| compound | case | theory | remark | upper cutoff frequency for 50% of the cumulative phonon thermal conductivity [THz] | phonon MFP at 50% thermal conductivity accumulation [nm] |
|---|---|---|---|---|---|
| corundum (Al$_2$O$_3$) | Ru$_{\mathrm{Al}}$, charge state -1, free-carrier scattering neglected, defect concentration 1 × 10²⁰ cm⁻³, T = 300 K, RTA | r2SCAN + T-matrix and Boltzmann transport | this method missed its lab check on dopants that give free carriers; the defect's scattering is probably a little low | 3.9 | 49 |